Computed values

compound; symmetry; method; ΔE_f [eV atom⁻¹]
trigonal Sc4B3Bi; No. 156; r2SCAN meta-GGA; -0.41